crystal & space group & case & method & remark & result & measured \\
\hline
trigonal Bi2InSb3Te9 & P3m1 & zirconium incorporated on the bismuth sublattice (site 1 of 2), 1/6 substitution & rVV10 & - & theoretical gap between filled and empty levels 0.000 eV & - \\
tetragonal Zr4CN3 (110) & P4/mmm & 9.2 Å slab & rVV10 & - & theoretical band gap 0.00 eV & - \\
tetragonal Ta2Pd & P4/nmm & neutral boron interstitial, supercell size: 24 atoms & HSE06 hybrid DFT & - & density of states within about 0.4 eV of the Fermi level 0.602 states/eV per atom & - \\
Pd2GeO6 & - & neutral O vacancy (next to 3 Pd) in a sheet, 27-atom cell & HSE06 hybrid DFT & - & theoretical widest gap near the Fermi level 1.613 eV; theoretical gap between filled and empty levels 1.613 eV & - \\
Mg2In3GaO8 & R-3m & Zn substituting for In, 1 in 12 & r2SCAN meta-GGA & - & lattice constant a 6.232 Å; lattice constant c 15.09 Å; mean distance from the doped site to its 6 nearest neighbours 2.090 Å; change in volume per atom -0.999 % & - \\
Zr6NO2 & Pnnm & (001) surface, 9.7 Å film & HSE06 hybrid DFT & doubtful: it includes the strain energy of another functional's geometry & surface energy 1.84 J/m2 & - \\
monoclinic FeAl2Cd4 & C2/m & - & DFT (PBEsol) & - & net magnetic moment 0.16 μB/atom & - \\
orthorhombic CsUAuTe3 (110) & Cmcm & 4.2 Å slab & DFT-LDA & - & electron affinity 3.77 eV & - \\
tetragonal Cu2InAlS4 (100) & I-42m & 8.1 Å slab & WC & doubtful: it includes the strain energy of another functional's geometry & surface energy 0.94 J/m2 & - \\
tetragonal FePd2Ni5 & I4/mmm & - & PBEsol+SOC & - & net magnetic moment 0.79 μB/atom & - \\
TaAu5 & C2/m & (100) surface, 17.9 Å film & DFT-LDA & - & density of states within about 0.2 eV of the Fermi level 0.453 states/eV per atom & - \\
Pt5Se8Te2 & P3m1 & P substituting for Se (site 2 of 8), 1 in 32 & OFR2 & - & density of states within about 0.4 eV of the Fermi level 0.296 states/eV per atom & - \\
rhombohedral Y2AsSb & R-3m & lead incorporated on the yttrium sublattice, 1/14 substitution & r2SCAN meta-GGA & - & substitution energy 3.87 eV & - \\
RbLaS2 & R-3m & neutral La vacancy, 28-atom cell, from the pure elements & DFT (PBEsol) & - & formation energy 10.23 eV & - \\
tetragonal YTe2 (100) & P4/nmm & 19.7 Å slab & optPBE-vdW & - & work function 5.40 eV & - \\
ilmenite-type MgSiO3 & - & gallium incorporated on the silicon sublattice, 1/8 substitution & WC & - & theoretical widest gap near the Fermi level 5.538 eV; theoretical gap between filled and empty levels 0.000 eV & undoped MgSiO3 (enstatite, Pbca): band gap = 8.8 eV (300 K, normal-incidence specular reflectance) \\